Computed values

Q: What does GGA-PBEsol give for the band of the Si-O stretch of OH bonded to Si (mixed with the motion of the slab's own bonds; the lower in wavenumber of 2 such; 2 modes per cell) at the reacting site after the step O-H* + SiMe3(NC4H8) → O-SiMe2(NC4H8)* + CH4 on α-cristobalite SiO2(101) with 4.9 single silanols per nm² (1.6 nm² cell) (remark: not checked against measurements; the product may have lower forms)?
A: The infrared band strength per cell for out-of-plane polarisation is 92 km/mol.